Calculated properties

| crystal | theory | remark | activation energy from the adsorbed reactant [eV] | transition-state level on the energy profile, with the gas-phase reactant as zero [eV] |
|---|---|---|---|---|
| dissociation of adsorbed CH$_{3}$C(CH$_{3}$)NH into CH$_{3}$C(CH$_{3}$)N* and H* on Al-terminated NiAl(100) | rev-vdW-DF2 | this method missed its lab check | 1.47 | -1.02 |